First-principles data

Formula  Case  Functional  Remark  Result
P substituting for Co at the Σ11 (113)[1-10] symmetric tilt grain boundary in fluorite CoSi2  one solute atom per 0.94 nm²  RPBE  not checked against measurements; the fracture surfaces are metastable  Rice-Wang change in the work of separation per solute atom (negative if embrittling) (solute at its most stable site on either fracture surface) -1.46 eV
amorphous In-Zn mixed oxide with a molar In-to-Zn ratio of 5:1  O atom (bonded to 3 In and 1 Zn; 2.74 Å from the defect) at an O vacancy (charge +2; the missing O was bonded to 3 In and 1 Zn; nearest metals Zn at 2.5 Å, In at 2.6 Å, In at 2.7 Å, In at 2.7 Å and In at 3.0 Å)  LAK on r2SCAN geometries  such values missed their lab check; a learned potential made the glass  quadrupole coupling C_Q of ¹⁷O 3.77 MHz